Calculated properties

Task: estimate the vdW-DF-C09 result for MoPt3 [P4/mmm].
Answer: density of states within about 0.4 eV of the Fermi level 0.824 states/eV per atom

Q: What does DFT (LDA) give for Ga-site Si in Mg2RhGa [P6_3/mmc] (substitution level 1/8)?
A: The density of states within about 0.4 eV of the Fermi level is 0.498 states/eV per atom.

Q: What does BLYP give for Pd-site Co (next to 4 Pd, 3 Zn and 4 Zr) in Zr2Pd4ZnAl [P-3m1] (substitution level 1/16)?
A: The density of states within about 0.4 eV of the Fermi level is 0.595 states/eV per atom.

Task: estimate the DFT-PBEsol result for vanadium-site Pd in B2 VRu (Pd doping level: 25%).
Answer: density of states within about 0.4 eV of the Fermi level 0.949 states/eV per atom

Q: What does DFT-PBEsol give for Ag-site Pd in W4Ag [I4/m] (substitution level 1/5)?
A: The density of states within about 0.4 eV of the Fermi level is 0.803 states/eV per atom.

Task: estimate the DFT-PBEsol result for Hf-site K in HfWSi [Pnma] (substitution level 1/8).
Answer: density of states within about 0.4 eV of the Fermi level 0.328 states/eV per atom

Task: estimate the optB88-vdW result for HfZrSbAs [P-3m1].
Answer: density of states within about 0.4 eV of the Fermi level 0.323 states/eV per atom

Q: What does DFT-PBEsol give for Ni-site Cu (next to 6 Ni, 3 Pd and 3 Pt) in PtPd2Ni4 [R3m] (Cu doping level: 6.25%)?
A: The density of states within about 0.4 eV of the Fermi level is 1.426 states/eV per atom, the spin polarisation near the Fermi level is -57.65 %, the net spin moment of the cell is 13.49 μB and the largest spin moment on one atom is 0.809 μB.

Q: What does BEEF-vdW give for Ta-site Ti (site 1 of 2) in 6R-tantalum disulphide (substitution level 1/8) (remark: doubtful: the cells may differ in a second way, such as a distortion that only some of them made, so their differences needn't come from the stated change)?
A: The density of states within about 0.4 eV of the Fermi level is 0.498 states/eV per atom.

Task: estimate the DFT-PBEsol result for a neutral Zr vacancy in Zr2Pd9Cu [P4/mmm] (24-atom supercell).
Answer: density of states within about 0.4 eV of the Fermi level 0.893 states/eV per atom

Task: estimate the r2SCAN+SOC result for a neutral Lu vacancy in LuRhSn [P31m] (27-atom supercell).
Answer: density of states within about 0.4 eV of the Fermi level 0.538 states/eV per atom

Task: estimate the TM result for CdSn2S3 [I4/mmm].
Answer: density of states within about 0.4 eV of the Fermi level 0.077 states/eV per atom

Task: estimate the HISS result for La-site Zr in LaRuAsO [P4/nmm] (Zr doping level: 25%).
Answer: density of states within about 0.4 eV of the Fermi level 0.113 states/eV per atom

Task: estimate the DFT-HSE06 result for Nb5W2 [I4/mmm].
Answer: density of states within about 0.4 eV of the Fermi level 0.852 states/eV per atom

Q: What does rev-vdW-DF2 give for 6R-tantalum(IV) selenide [R3m]?
A: The density of states within about 0.4 eV of the Fermi level is 0.558 states/eV per atom.

Task: estimate the r2SCAN+D3(BJ) result for Hf3Ir2Au3 [P-62m] (remark: doubtful).
Answer: density of states within about 0.4 eV of the Fermi level 0.446 states/eV per atom

Q: What does GAM give for a neutral As-on-Zr antisite in ZrTiAs2 [R3m] (28-atom cell)?
A: The density of states within about 0.4 eV of the Fermi level is 0.364 states/eV per atom.

Task: estimate the DFT-PBEsol result for Mo-site Cu in A15 trimolybdenum silicide [Pm-3n] (substitution level 1/24).
Answer: density of states within about 0.4 eV of the Fermi level 0.514 states/eV per atom

Q: What does PBEsol+SOC give for a neutral Al-on-Fe antisite in FeAl5 [I4/mcm] (24-atom cell)?
A: The density of states within about 0.4 eV of the Fermi level is 0.423 states/eV per atom.

Task: estimate the OFR2 result for GeCr2VSe6 [R3].
Answer: density of states within about 0.4 eV of the Fermi level 0.376 states/eV per atom, spin polarisation near the Fermi level 50.47 % and largest spin moment on one atom 3.010 μB

Q: What does MVS give for As substituting for Si (site 1 of 4) in MnFe3Si8 [P4/mmm] (6.25% As)?
A: The density of states within about 0.4 eV of the Fermi level is 0.410 states/eV per atom, the spin polarisation near the Fermi level is 30.56 %, the net spin moment of the cell is 1.41 μB and the largest spin moment on one atom is 0.426 μB.

Q: What does BEEF-vdW give for Ni-site Zn in trinickel nitride [P6_322] (substitution level 1/18)?
A: The density of states within about 0.4 eV of the Fermi level is 0.580 states/eV per atom.

Q: What does DFT (LDA) give for a neutral W vacancy in Ta2WCN2 [P1] (36-atom supercell)?
A: The density of states within about 0.4 eV of the Fermi level is 0.237 states/eV per atom.

Task: estimate the DFT-PBEsol result for a neutral Cu-on-As antisite defect in Pd2CuAs [Fm-3m] (32-atom supercell).
Answer: density of states within about 0.4 eV of the Fermi level 0.459 states/eV per atom